Simulation summary

## Ge1 Sc5 Te5 (space group P-1), substitutional I on the Te site (I_Te) (site 3 of 3), on 1 of 15 sublattice sites
HSE results
mean density of states in a window of roughly ±0.4 eV centred on EF: 0.288 states/eV per atom

## BaMgSnAs2 (space group Cc), K substituting for Ba, 1 in 6
r²SCAN results
remark: doubtful: it includes the strain energy of another functional's geometry
energy of substitution: 1.33 eV

## Ag3 Cu1 Ti4 Zr4 (space group Cm)
r²SCAN results
formation energy from the elements: -0.06 eV/atom

## Pb7 Se6 Te1 (space group P-1), neutral Pb vacancy (V_Pb) (site 4 of 4), 28-atom simulation cell, with respect to the elemental phases
PET-OMAD-S (machine-learned potential) results
ΔEf: 1.53 eV

## Cd5 S3 Se3 Zn1 (space group Pm), neutral Cd vacancy (V_Cd) (site 1 of 5), 24-site supercell
r²SCAN results
mean radial displacement of the defect's first coordination shell (positive outward): -0.137 angstrom
largest host-atom relaxation distance: 0.236 angstrom

## GaAl5P6 (space group P-4m2), neutral P vacancy (site 2 of 3), 48-atom cell
TASK results
remark: doubtful
net magnetic moment of the simulation cell (spin only): 1.032 μ_B

## As2 Ni1 Pd1 Y2 (space group Pmc2_1)
MS0 results
remark: doubtful
mean density of states in a window of roughly ±0.4 eV centred on EF: 0.379 states/eV per atom

## Fe4 Mn1 Ti1 (space group F-43m)
GGA-PBEsol results
mean density of states in a window of roughly ±0.4 eV centred on EF: 0.975 states/eV per atom
spin polarization near the Fermi level: 12.55 %
largest local magnetic moment (spin contribution): 3.235 μ_B

## La1 Mg8 (space group I4/mmm)
GGA-PBEsol results
formation energy from the elements: -0.03 eV/atom

## L12 NbRu3 (space group Pm-3m), Zn substituting for Nb, 1 in 8
r²SCAN results
lattice parameter a: 3.863 angstrom
avg. dopant–NN distance (12 neighbors): 2.683 angstrom
ΔV/V (per-atom volumes): -0.691 %

## B1 YN, substitutional Pb on the Y site (Pb_Y), on 1 of 16 sublattice sites
MS-B86bl results
remark: doubtful: it includes the strain energy of another functional's geometry
energy of substitution: 5.83 eV

## NaFeH3 (space group P63/mmc), (11-20) surface, 5.0 Å film
GGA-PBEsol results
surface energy σ: 0.41 J m⁻²